Calculated properties

Calculations on a gold-on-gallium substitution (Au_Ga) in indium gallium zinc oxide (space group P2/m, no. 10) (ordered cations, spin moment of 0 μB in the 0 charge state and 1 μB in the -1 charge state) with HSE (remark: such barriers missed their lab check, and real ones can be far lower) yield a height of the crossing point above the initial-state minimum in the configuration coordinate diagram, electron capture at q = 0 of 0.13 eV, a Marcus barrier for electron capture in charge state 0 of 0.11 eV, a classical thermal barrier for hole capture from the 1D configuration-coordinate model, starting charge state -1 of 0.66 eV and a hole capture barrier from Marcus theory (initial charge state -1) of 0.33 eV. Calculations on the reaction O-H* + HfCl4 → O-HfCl3* + HCl at a full inhibitor layer of butanoic acid (bound by nPrCOOH + OH* → C4H7O2* + H2O; 3.4 per nm²) on amorphous SiO2 surface bearing 4.1 OH groups per nm² (1.45 nm² supercell, gas pressure 10 Pa) with transition-state theory on HSE06-D3(BJ)//r2SCAN+rVV10 (remark: not checked against measurements; from a constrained structure, not a true saddle; one patch of a glass that a learned potential made; the slab has a lower form; with estimated vibrations) yield a log10(k/s⁻¹) from the adsorbed state at 250 °C of -7.4.